gas-phase dissociative ionization e⁻ + PH2Ph → PH2⁺ + Ph + 2 e⁻ / r2SCAN-D4//ωB97X-D3(BJ) (remark: not checked against measurements) / 0 K thermochemical limit for the reaction 13.36 eV
the gas-phase dissociative electron attachment e⁻ + Si(nPr)F3 → Si(nPr)F2 + F⁻ / B2GP-PLYP-D3(BJ)//ωB97X-D3(BJ) (remark: not checked against measurements) / 0 K thermochemical limit for the reaction 3.64 eV